Simulation summary

When Ti on Si's site with added H near the interface of nitrided SiO2 on the polar faces of 4H-SiC (3.1 Å into the 4H-SiC from interface 1, the Si face, (0001), of 4H-SiC against nitrided SiO2) is calculated with HISS (remark: one site in one model; a metastable level in HSE06; its depth differs with its charge; not checked against measurements), the thermodynamic transition level ε(+1/0) relative to the 4H-SiC valence band maximum is 1.91 eV and the thermodynamic transition level ε(0/-1) relative to the 4H-SiC valence band maximum is 1.84 eV.